MgPb2SnS4 (C2/m) by mBEEF (remark: doubtful: it includes the strain energy of another functional's geometry) → formation energy -0.70 eV/atom
La-Pt-Zn compound LaPt4Zn2 (#139) by PET-OMat-S (machine-learned potential) → formation energy -0.67 eV/atom
ordered Na3AlAs0.5P1.5 (#8) by GGA-PBEsol → formation energy -0.50 eV/atom
Y-Sc-Ag-In compound YScAgIn (#216) by GGA-PBEsol → formation energy -0.43 eV/atom
SrMgIn2 (Fm-3m) by GGA-PBEsol → formation energy -0.32 eV/atom
ordered YTe0.5S0.5 (#160) by PET-MAD-S 1.6 (machine-learned potential) → formation energy -1.93 eV/atom
As1 Ir1 Te1 (#198) by GGA-PBEsol → formation energy -0.45 eV/atom
BeTe (beryllium telluride) (#136) by DFT-LDA → formation energy -0.28 eV/atom
strontium gallium germanide (Sr2GaGe) (#38) by GGA-PBEsol → formation energy -0.57 eV/atom
Au-Ag compound AuAg3 (#187) by GGA-PBEsol → formation energy -0.01 eV/atom
cesium potassium mercury fluoride (CsKHgF6) (#156) by r²SCAN → formation energy -1.94 eV/atom
tantalum vanadium nitride (Ta2VN3) (#190) by GGA-PBEsol → formation energy -1.26 eV/atom
Li2AlCoO4 (P2/m) by RPA@r2SCAN → formation energy -2.36 eV/atom
Ag1 K1 Li1 Te4 V1 (#82) by DFT-LDA → formation energy -0.38 eV/atom
copper iridium sulfide (CuIrS2) (#11) by HSE (remark: doubtful) → formation energy -0.50 eV/atom
Zn8Se5Te3 (P3m1) by GGA-PBEsol → formation energy -0.54 eV/atom
ordered Ba0.5Ca0.5WO4 (#82) by DFT-LDA → formation energy -2.96 eV/atom
Pt3Te4Se2 (R3) by r2SCAN+D3(BJ) → formation energy -0.42 eV/atom
Na2 S2 Sc1 Se2 Y1 (#10) by r²SCAN → formation energy -2.00 eV/atom
Mo-Rh-Pt compound MoRhPt (#107) by OFR2 → formation energy -0.27 eV/atom
Cu-Ag compound Cu8Ag (#139) by GGA-PBEsol → formation energy 0.04 eV/atom
P6 Si1 Sn2 Zn3 (#5) by GGA-PBEsol → formation energy -0.22 eV/atom
Ge1 S3 Se3 Zr2 (#156) by LAK (remark: doubtful: it includes the strain energy of another functional's geometry) → formation energy -1.12 eV/atom
Al2 C1 O1 Sc6 (#225) by WC → formation energy -1.13 eV/atom
potassium scandium telluride (KScTe2) (#194) by DFT-LDA → formation energy -1.28 eV/atom
ordered Ba0.5Sr0.5InO3 (#225) by RPA@r2SCAN → formation energy -1.93 eV/atom
MgBe4S2Se3 (Imm2) by rVV10 → formation energy -0.97 eV/atom
vanadium titanium molybdenum silicide (V2TiMoSi4) (#25) by HSE (remark: doubtful: it relaxed to a cell whose proportions differ from the given one's by over 8%) → formation energy -0.37 eV/atom
ordered Ta0.5Nb0.5Mo (#123) by HSE (remark: doubtful: it includes the strain energy of another functional's geometry) → formation energy -0.17 eV/atom
rock-salt hafnium(IV) carbide by RPA@r2SCAN → formation energy -1.04 eV/atom [measured: formation enthalpy -1.13 eV/atom (298 K)]
Ti4GaSn (C2/m) by r2SCAN-L (remark: doubtful: it includes the strain energy of another functional's geometry) → formation energy -0.32 eV/atom
La-Y-Hf compound La2YHf (#47) by HSE (remark: doubtful: it includes the strain energy of another functional's geometry) → formation energy 0.20 eV/atom